We ran DFT (r2SCAN) on CsCl-type NpAs and found that its interband part of Im ε(ω) at a photon energy of 3 eV is 12 and its interband part of Im ε(ω) at a photon energy of 5 eV is 10.
We ran DFT (r2SCAN) on Sr5Al5Sb [P-6m2] and found that its quasi-static Q_LSPR (−ε1/ε2) at 633 nm is 0.10, its solar-weighted absorptance of an optically thick sample is 47 %, its visible light transmittance of a 10 nm film is 28 %, its hyperbolic bandwidth is 0.00 eV and its ⟨ε2^inter⟩ (800–2500 nm) is 26.
We ran DFT (r2SCAN) on CeAcSbO2 [I4mm] and found that its magnetization M is 0.00 μ_B/atom.
We ran r2SCAN+rVV10 on Ca3Cs4Cl10 [No. 139] and found that its electron effective mass for density of states calculations is 0.55 m_e, its NC (300 K) is 1e+19 cm^-3, its energy difference between the first and second conduction bands is 0.11 eV, its hole effective mass is 5.5 m_e, its mh* (DOS) is 8.4 m_e and its valence-band effective DOS at 300 K is 6.2e+20 cm^-3.